amorphous In-Ga-Zn oxide (In:Ga:Zn = 2:3:1) was studied in r2SCAN (remark: a learned potential made the glass), where its percentage of In atoms with coordination number 4 equals 4 %, its percentage of In atoms with coordination number 5 equals 42 %, its percentage of In atoms with coordination number 6 equals 54 % and its percentage of In atoms with coordination number 7 equals 1 %.
Within r2SCAN, amorphous indium gallium magnesium oxide with In:Ga:Mg = 1:1:1 (remark: a learned potential made the glass; not checked against measurements) is found to have a percentage of In atoms with coordination number 4 of 4 %, a percentage of In atoms with coordination number 5 of 52 %, a percentage of In atoms with coordination number 6 of 43 % and a percentage of In atoms with coordination number 7 of 1 %.
amorphous indium aluminum zinc oxide with In:Al:Zn = 1:1:1 was studied in r2SCAN (remark: a learned potential made the glass; not checked against measurements), where its percentage of In atoms with coordination number 4 equals 8 %, its percentage of In atoms with coordination number 5 equals 52 % and its percentage of In atoms with coordination number 6 equals 39 %.